tetragonal NbO(PO4) [P4/nmm] | HSE06 | high-frequency relative permittivity: 3.48 | lowest optical phonon frequency at Γ: 52 cm^-1 | max. Gamma-point phonon frequency (incl. LO/TO splitting): 1252 cm^-1